DFT results

compound, space group, theory, E_vac − E_F [eV]
Gd2C (01-13) surface, No. 164, r²SCAN, 2.83